We ran PBE+D3(BJ) on rhombohedral Al<sub>2</sub>NP (R3m, no. 160) (+1% uniaxial strain along [11-20], other dimensions held) and found that its average distance from each atom to its closest neighbor is 2.026 Å, its distance from aluminum to the closest atom in its first coordination shell is 1.901 Å and its maximum distance from Al to its first-shell neighbors is 2.068 Å. When monoclinic Ti<sub>5</sub>CN<sub>4</sub> (C2/m, no. 12) (+0.75% shear strain between [001] and [010]) is calculated with r2SCAN, the average distance from each atom to its closest neighbor is 2.107 Å, the distance from carbon to the closest atom in its first coordination shell is 2.096 Å and the maximum distance from C to its first-shell neighbors is 2.119 Å. When trigonal ordered HgS<sub>0.25</sub>Se<sub>0.75</sub> (P3m1, no. 156) (on the lattice of Cd4SSe3) is calculated with r2SCAN, the average distance from each atom to its closest neighbor is 2.614 Å and the ⟨d⟩ from the Hg site to its 4 NNs is 2.630 Å. When orthorhombic Ca<sub>2</sub>Cr<sub>2</sub>O<sub>5</sub> (Pbam, no. 55) (+2% biaxial strain in the (001) plane, other dimensions held) is calculated with r2SCAN (remark: not the ground state), the average distance from each atom to its closest neighbor is 2.024 Å, the distance from oxygen to the closest atom in its first coordination shell is 1.881 Å and the maximum distance from O to its first-shell neighbors is 1.971 Å. When tetragonal zinc germanium diphosphide (I-42d, no. 122) (on the lattice of CdGeP2) is calculated with PBEsol, the average distance from each atom to its closest neighbor is 2.423 Å and the ⟨d⟩ from the Zn site to its 4 NNs is 2.456 Å. We ran PBEsol on a two-dimensional structure of CoCrCl<sub>6</sub> (on the lattice of TiCrCl6) and found that its average distance from each atom to its closest neighbor is 2.263 Å, its thickness between the outermost atoms is 2.492 Å and its ⟨d⟩ from the Co site to its 6 NNs is 2.251 Å. We ran PBEsol on zincblende carborundum (+2% biaxial strain in the (001) plane, other dimensions held) and found that its average distance from each atom to its closest neighbor is 1.913 Å, its distance from silicon to the closest atom in its first coordination shell is 1.913 Å and its maximum distance from Si to its first-shell neighbors is 1.913 Å. We ran LDA on a two-dimensional structure of Ge<sub>2</sub>S<sub>2</sub>TeSe (+0.8% biaxial strain in its plane) and found that its average distance from each atom to its closest neighbor is 2.457 Å, its thickness between the outermost atoms is 3.261 Å, its distance from germanium to the closest atom in its first coordination shell is 2.356 Å and its maximum distance from Ge to its first-shell neighbors is 2.721 Å.